{"formula": "VSi", "sg": "#198", "xc": "GGA-PBEsol", "ρ(300 K) [micro-ohm cm]": 27}